Simulation summary

| formula | symmetry | system | method | theoretical band-gap energy [eV] |
|---|---|---|---|---|
| CdBH5 | C2/c | under biaxial strain of -1% in the (001) plane | hybrid DFT (HSE06) | 3.54 |